First-principles data

According to DFT (PBEsol), ordered Mg$_{0.5}$Zn$_{0.5}$SiO$_3$ (Cm, #8) (uniaxial [010] strain of -1%) (remark: doubtful) has a hole mass (harmonic mean over directions) of 1.984 m_e.
At the DFT (PBEsol) level, Na$_4$GeO$_3$ (Cc, #9) shows a hole mass (harmonic mean over directions) of 1.799 m_e.